r2SCAN + Boltzmann transport with a constant mean free path gives Li$_2$CdGe (space group Fm-3m) (r2SCAN-optimized geometry) (remark: this method missed its lab check; the lattice has imaginary phonons at 295 K in one or more functionals; the mean Hall coefficient's sign depends on the scattering that is assumed; the bands' parts of the mean Hall coefficient nearly cancel, so unequal scattering could change even its sign) an ordinary low-field Hall coefficient R$_H$ at 295 K (negative for electrons) of 1.05 ×10⁻¹⁰ m³/C.

PBEsol ΔSCF on r2SCAN+rVV10 geometries gives an F atom (bonded to 2 Hf of the surface) of reacted F2 (split into 2 × F (on Hf)) on bare (-111) surface of monoclinic HfO$_2$ (adsorbate coverage of 0.76 per nm²) (remark: not checked against measurements; other products may be lower) a F 1s BE shift (reference: F attached to F in F$_2$ vapor) of -6.96 eV.

DFT-HSE06 predicts that As on Si's site next to a vacancy of Si in diamond cubic Si (space group Fd-3m) (in its lowest form at each charge) (remark: the spin is unsure) has a thermodynamic transition level ε(0/-1) relative to the valence band maximum at a hydrostatic volumetric strain of -1.5% of 0.728 eV, a thermodynamic transition level ε(0/-1) relative to the valence band maximum at a hydrostatic volumetric strain of +1.5% of 0.863 eV, an E$_v$-referenced 0/-1 charge-state transition energy at +2% biaxial strain in the (001) plane, most favourable orientation of 0.679 eV and a (0/-1) charge transition level above the VBM at +1% strain under uniaxial stress along [110], most favorable defect orientation of 0.768 eV.

rev-vdW-DF2//r2SCAN+rVV10 predicts that the reaction [C2H5O]* + MoCl5 → Cl* + [C2H5O]MoCl4 at a full inhibitor layer of ethanol (bound by EtOH + OH* → C2H5O* + H2O; 5.4 per nm²), less one molecule per cell, on amorphous Al$_2$O$_3$ with 7.2×10¹⁴ OH/cm² (slab cell with a surface area of 1.11 nm²) (remark: not checked against measurements; one patch of a glass that a learned potential made; the slab has a lower form) has a ΔE$_{rxn}$ (separated reactants → separated products) of 0.30 eV.

HSE06 on r2SCAN geometries gives an O atom (bonded to 2 In and 1 Ga; to 3 In and 1 Ga without the defect; 3.46 Å from the defect) at interstitial H (charge +1; as a hydroxyl; nearest metals Zn at 2.6 Å, Zn at 2.6 Å, Zn at 2.7 Å, In at 2.9 Å and Ga at 3.1 Å) in amorphous InGaZnO$_4$ generated with a cooling rate of 270 K/ps (remark: such values missed their lab check; a learned potential made the glass) a ¹⁷O quadrupolar coupling constant C_Q of 3.64 MHz.

binary-encounter-Bethe (BEB) theory on Hartree-Fock orbitals with an ωB97M-V threshold predicts that gaseous Me2CO (name: acetone) (remark: not checked against measurements) has a position of the maximum in the electron ionisation cross-section of 84 eV.

rev-vdW-DF2 predicts that CH$_3$CH$_2$CH$_2$C(ads) on HfSi(210) (Si-term., b < c < a) has a minimum adsorbate–surface C–Si distance of 1.88 angstrom, a minimum adsorbate–surface C–Hf distance of 2.14 angstrom, a minimum adsorbate–surface H–Hf distance of 2.31 angstrom, a r$_{max}$(C–C), adsorbate-internal bonds of 1.53 angstrom and a carbon–hydrogen bond length in the adsorbate of 1.15 angstrom.

scalar-relativistic r2SCAN predicts that an isolated pair of neutral Na and Br atoms (lowest electronic state found, relative to the separate atoms) (remark: not checked against measurements) has an energy relative to the separated atoms at R = 0.2 Å of 7402.5 eV, an energy relative to the separated atoms at R = 0.25 Å of 4668.8 eV, an energy relative to the separated atoms at R = 0.3 Å of 3061.6 eV, an energy relative to the separated atoms at R = 0.35 Å of 2079.9 eV, an energy relative to the separated atoms at R = 0.4 Å of 1461.7 eV and an energy relative to the separated atoms at R = 0.45 Å of 1062.0 eV.